Calculations on a C atom (in C5O5W; bonded to O and W; C-O 1.15 Å, C-W 1.96 Å) of the adsorbed product of the step W(CO)6 → W(CO)5* + CO on hydroxylated α-Al2O3(0001) slab carrying 15.3 bridging OH groups per square nanometer of surface (at a coverage of 0.73/nm²) with r2SCAN+rVV10 (remark: the product may have lower forms) yield a vertical position with respect to the top non-H surface atom prior to adsorption of 4.5 Å.